[DFT-r2SCAN] amorphous Ga-Zn oxide (Ga:Zn = 1:5), Zn atom (bonded to 4 O; 3.51 Å from the defect) at interstitial H (charge -1; as a hydroxyl; nearest metals Zn at 2.3 Å, Zn at 2.3 Å, Ga at 2.4 Å, Zn at 2.4 Å and Zn at 2.6 Å) (remark: such values missed their lab check; a learned potential made the glass; it may ionize in a larger cell; metals trap two of the electrons, and in HSE06 such forms are almost never as stable as charge +1): ⁶⁷Zn C_Q = 16.2 MHz, asymmetry parameter η of the electric field gradient tensor = 0.19
[DFT-r2SCAN] Ga-Zn-O in the amorphous phase (Ga:Zn at. ratio 1:2), Zn atom (bonded to 4 O; 2.37 Å from the defect) at interstitial H (charge -1; as a hydroxyl; nearest metals Zn at 2.3 Å, Zn at 2.4 Å, Zn at 2.6 Å, Zn at 2.7 Å and Ga at 3.0 Å) (remark: such values missed their lab check; a learned potential made the glass; metals trap two of the electrons, and in HSE06 such forms are almost never as stable as charge +1; includes a lasting rearrangement of the glass): ⁶⁷Zn C_Q = 15.9 MHz, asymmetry parameter η of the electric field gradient tensor = 0.18
[LAK on r2SCAN geometries] amorphous In-Ga-Zn oxide (In:Ga:Zn = 2:1:3), Zn atom (bonded to 5 O; 3.72 Å from the defect) at interstitial H (charge -1; as H on metal; nearest metals Zn at 1.9 Å, In at 1.9 Å, Zn at 2.1 Å, Zn at 2.2 Å and In at 3.4 Å) (remark: such values missed their lab check; a learned potential made the glass; usually not the lowest form at this charge; includes a lasting rearrangement of the glass): ⁶⁷Zn C_Q = 17.9 MHz
[HSE06 on r2SCAN geometries] Ga-Zn-O in the amorphous phase (Ga:Zn at. ratio 1:1), Zn atom (bonded to 3 O and 1 H; to 3 O without the defect; 1.70 Å from the defect) at an O vacancy with one H 2.8 Å away (charge -1; as H on metal; the missing O was bonded to 2 Ga and 1 Zn; the metals nearest to the vacant site are Ga at 1.5 Å, Zn at 1.9 Å, Ga at 2.1 Å, Zn at 3.3 Å and Ga at 3.4 Å) (remark: such values missed their lab check; a learned potential made the glass; metals trap two of the electrons): ⁶⁷Zn C_Q = -20.0 MHz
[DFT-r2SCAN] In-Zn-O in the amorphous phase (In:Zn at. ratio 1:5), Zn atom (bonded to 4 O; 2.49 Å from the defect) at interstitial H (charge -1; as a hydroxyl; nearest metals Zn at 2.0 Å, Zn at 2.3 Å, Zn at 2.5 Å, Zn at 2.5 Å and Zn at 2.8 Å) (remark: such values missed their lab check; a learned potential made the glass; it may ionize in a larger cell; metals trap two of the electrons, and in HSE06 such forms are almost never as stable as charge +1): ⁶⁷Zn C_Q = 21.5 MHz, asymmetry parameter η of the electric field gradient tensor = 0.84
[DFT-r2SCAN] Ga-Zn-O in the amorphous phase (Ga:Zn at. ratio 5:1), Zn atom (bonded to 4 O; 3.97 Å from the defect) at an O vacancy holding two H (charge +2; as one H on metal and a hydroxyl; the missing O was bonded to 2 Ga and 1 Zn; nearest metals Ga at 1.8 Å, Ga at 2.1 Å, Zn at 2.5 Å, Ga at 2.9 Å and Ga at 3.1 Å) (remark: such values missed their lab check; a learned potential made the glass; the sign means little, as η is near 1): ⁶⁷Zn C_Q = -28.1 MHz, asymmetry parameter η of the electric field gradient tensor = 0.92
[HSE06 on r2SCAN geometries] In-Zn-O in the amorphous phase (In:Zn at. ratio 1:2), Zn atom (bonded to 4 O; 3.12 Å from the defect) at an O vacancy with two H 4.3 Å away (charge 0; as two H on metals; the missing O was bonded to 4 In; the metals nearest to the vacant site are In at 2.2 Å, In at 2.7 Å, In at 2.7 Å, In at 2.9 Å and Zn at 3.0 Å) (remark: such values missed their lab check; a learned potential made the glass; includes a lasting rearrangement of the glass): ⁶⁷Zn C_Q = 40.6 MHz